| compound | space group | case | theory | remark | energy of substitution [eV] |
|---|---|---|---|---|---|
| LaAlGeO5 | C2/c, monoclinic | O-site H (H_O) (3-fold site), substituted fraction x = 1/20 | HSE06 | doubtful: it includes the strain energy of another functional's geometry | 6.54 |
| Ba3Cu4Sb4 (barium copper antimonide) | P-1, triclinic | Cu-site Ni (Ni_Cu) (3-fold site), substituted fraction x = 1/12 | PET-OMat-S (machine-learned potential) | - | 0.03 |
| Ag2In2SiS6 | Cc | Ga substituting for Si, 1 in 4 | r²SCAN | - | 1.35 |
| NiCr2TiO6 (nickel chromium titanium oxide) | R3, rhombohedral | Ti-site Nb (Nb_Ti), substituted fraction x = 1/4 | HSE06 | doubtful: it includes the strain energy of another functional's geometry | 2.47 |
| Co-Au-Sn compound CoAuSn2 | P-3m1, trigonal | Co-site Fe (Fe_Co), substituted fraction x = 1/9 | PET-OMat-S (machine-learned potential) | - | 0.50 |
| TiSn3S8 (titanium tin sulfide) | P-3m1, trigonal | S-site Se (Se_S) (site 3 of 4), substituted fraction x = 1/24 | PET-OMat-S (machine-learned potential) | doubtful: it includes the strain energy of another functional's geometry | 0.14 |
| TaNiSi (tantalum nickel silicide) | R-3m, rhombohedral | Si-site Zn (Zn_Si), substituted fraction x = 1/8 | PET-OMat-S (machine-learned potential) | - | 0.96 |
| trirutile MgBi2O6 | - | Bi-site W (W_Bi), substituted fraction x = 1/8 | optB88-vdW | doubtful: it includes the strain energy of another functional's geometry | -5.85 |